According to DFT-r2SCAN, Ga7TcSi7O24(PO4) (P1) (remark: the magnetic order is undecided) has a maximum atomic magnetic moment μ_max of 3.20 μ_B, a magnetisation μ0M of 0.12 T and an energy of the lowest non-ferromagnetic order relative to the ferromagnetic state of -1 meV per magnetic atom.
According to DFT-r2SCAN, Zr2AlSi2 (zirconium aluminum silicide) (Immm) has a shear modulus of elasticity of 86 GPa and a Young's modulus E of 214 GPa.